We ran r2SCAN on Ag2Al7Sc3 (R-3m) and found that its ε1 at 633 nm is 2.5 and its imaginary permittivity ε″ at 633 nm is 28.
We ran r2SCAN+rVV10 on C16H16N4O (P-1) and found that its Vzz(O) is 20.7 ×10²¹ V/m², its asymmetry parameter η of the O EFG tensor is 0.79, its O quadrupolar coupling constant CQ (absolute value) is 12.8 MHz and its highest NQR transition frequency for O is 3.51 MHz.